Calculated properties

Within DLPNO-CCSD(T)/CBS//B3LYP-D4 plus ωB97M-V/SMD solvation, the aqueous reaction SiF(OH)2(CH3) + S(O)2(OH)(OOH) → SiF(OH)2(OCH3) + H2SO4 (undissociated molecules at 1 mol/L in pure water, no explicit solvent) (remark: checked against only a few measurements) is found to have a Gibbs energy of reaction at 25 °C of -351.3 kJ/mol. H2O2 + Zn(OH)(TeH)(H2O)2 → H2O + Zn(OH)(OTeH)(H2O)2 (in water) (1 M in pure H2O, no dissociation, no explicit solvent waters) was studied in ωB97M-V/SMD//B3LYP-D4 (remark: checked against only a few measurements), where its Gibbs energy of reaction at 25 °C equals -185.2 kJ/mol and its electronic energy of reaction equals -201.5 kJ/mol. Within PBE0-D3(BJ)/SMD//B3LYP-D4, HF + GeF2(OH)(OSiH3) → SiH3(OH) + GeF3(OH) (in water) (1 M in pure H2O, no dissociation, no explicit solvent waters) (remark: checked against only a few measurements; the continuum hydrates HF too weakly) is found to have a Gibbs energy of reaction at 25 °C of -10.2 kJ/mol. Within ωB97M-V/C-PCM//B3LYP-D4, the aqueous reaction H2O + C6H16OSi4 (SMILES O[Si]12C[SiH]3C[SiH](C[SiH](C3)C1)C2) → C6H18O2Si4 (SMILES C[SiH]1C[SiH]2C[SiH](C1)C[Si](O)(O)C2) (undissociated molecules at 1 mol/L in pure water, no explicit solvent) (remark: checked against only a few measurements) is found to have a Gibbs energy of reaction at 25 °C of -65.0 kJ/mol. Within DLPNO-CCSD(T)/CBS//B3LYP-D4 plus ωB97M-V/SMD solvation, the aqueous reaction Si(NH2)3(OSiH3) + H2O2 → Si(NH2)3(OOH) + SiH3(OH) (undissociated molecules at 1 mol/L in pure water, no explicit solvent) (remark: checked against only a few measurements) is found to have a Gibbs energy of reaction at 25 °C of 22.6 kJ/mol. Within LC-ωPBE-D3(BJ)/SMD//B3LYP-D4, the aqueous-phase reaction between H3PO4 and Si(OH)(GeH3)3 giving Si(GeH3)3(OP(O)(OH)2) and H2O (1 M in pure H2O, no dissociation, no explicit solvent waters) (remark: checked against only a few measurements) is found to have a Gibbs energy of reaction at 25 °C of -3.6 kJ/mol. Within PBE0-D3(BJ)/SMD//B3LYP-D4, H2O2 + GeF(OH)(GeH3)2 → H2O + GeF(OH)(GeH3)(OGeH3) (in water) (1 M in pure H2O, no dissociation, no explicit solvent waters) (remark: checked against only a few measurements) is found to have a Gibbs energy of reaction at 25 °C of -359.4 kJ/mol. the aqueous reaction H2O2 + Zr(OH)3(OZrF2(OH)) → ZrF2(OH)(OOH) + Zr(OH)4 (undissociated molecules at 1 mol/L in pure water, no explicit solvent) was studied in LC-ωPBE-D3(BJ)/SMD//B3LYP-D4 (remark: checked against only a few measurements), where its Gibbs energy of reaction at 25 °C equals 6.3 kJ/mol. HF + AlCl2(SbH2)(H2O) → AlFCl2(H2O) + SbH3 (in water) (1 M in pure H2O, no dissociation, no explicit solvent waters) was studied in LC-ωPBE-D3(BJ)/SMD//B3LYP-D4 (remark: checked against only a few measurements; the continuum hydrates HF too weakly), where its Gibbs energy of reaction at 25 °C equals -127.0 kJ/mol. the aqueous reaction H2O2 + In(OH)2(NHInF2(H2O))(H2O) → InF2(OOH)(H2O) + In(OH)2(NH2)(H2O) (undissociated molecules at 1 mol/L in pure water, no explicit solvent) was studied in ωB97M-V/C-PCM//B3LYP-D4 (remark: checked against only a few measurements), where its Gibbs energy of reaction at 25 °C equals 30.2 kJ/mol. Within DLPNO-CCSD(T)/CBS//B3LYP-D4 plus ωB97M-V/SMD solvation, NH2OH + Si(GeH3)4 → Si(GeH3)3(ONH2) + GeH4 (in water) (1 M in pure H2O, no dissociation, no explicit solvent waters) (remark: checked against only a few measurements) is found to have a Gibbs energy of reaction at 25 °C of -28.7 kJ/mol. S(O)2(OH)(OOH) + GeH3(GeH3) → H2SO4 + GeH2(OH)(GeH3) (in water) (1 M in pure H2O, no dissociation, no explicit solvent waters) was studied in PBE0-D3(BJ)/SMD//B3LYP-D4 (remark: checked against only a few measurements), where its Gibbs energy of reaction at 25 °C equals -370.7 kJ/mol. Within r2SCAN-D4/SMD//B3LYP-D4, the aqueous reaction NH2OH + SiH3(GeH3) → SiH2(GeH3)(ONH2) + H2 (undissociated molecules at 1 mol/L in pure water, no explicit solvent) (remark: checked against only a few measurements) is found to have a Gibbs energy of reaction at 25 °C of -44.9 kJ/mol. the aqueous reaction H2O2 + Ga(OH)2(NHGaF2(H2O))(H2O) → GaF2(OOH)(H2O) + Ga(OH)2(NH2)(H2O) (undissociated molecules at 1 mol/L in pure water, no explicit solvent) was studied in PBE0-D3(BJ)/SMD//B3LYP-D4 (remark: checked against only a few measurements), where its Gibbs energy of reaction at 25 °C equals 20.4 kJ/mol. Within r2SCAN-D4/SMD//B3LYP-D4, the aqueous reaction HOCl + H16Si10 (SMILES [SiH2]1[SiH]2[SiH2][SiH]3[SiH2][SiH]1[SiH2][SiH]([SiH2]2)[SiH2]3) → HCl + H16OSi10 (SMILES O1[SiH2][SiH]2[SiH2][SiH]3[SiH2][SiH]1[SiH2][SiH]([SiH2]2)[SiH2]3) (undissociated molecules at 1 mol/L in pure water, no explicit solvent) (remark: checked against only a few measurements) is found to have a Gibbs energy of reaction at 25 °C of -371.3 kJ/mol. Within ωB97M-V/C-PCM//B3LYP-D4, the aqueous reaction HOCl + SiH2(OH)(AsH2) → HCl + SiH2(OH)(OAsH2) (undissociated molecules at 1 mol/L in pure water, no explicit solvent) (remark: checked against only a few measurements) is found to have a Gibbs energy of reaction at 25 °C of -299.3 kJ/mol. S(O)2(OH)(OOH) + SiH2(OH)(SiH3) → H2SO4 + SiH2(OH)(OSiH3) (in water) (1 M in pure H2O, no dissociation, no explicit solvent waters) was studied in ωB97M-V/SMD//B3LYP-D4 (remark: checked against only a few measurements), where its Gibbs energy of reaction at 25 °C equals -559.2 kJ/mol and its electronic energy of reaction equals -565.2 kJ/mol. Within PBE0-D3(BJ)/SMD//B3LYP-D4, the aqueous reaction HF + GeF2(OH)(SiH3) → GeF3(OH) + SiH4 (undissociated molecules at 1 mol/L in pure water, no explicit solvent) (remark: checked against only a few measurements; the continuum hydrates HF too weakly) is found to have a Gibbs energy of reaction at 25 °C of -1.9 kJ/mol.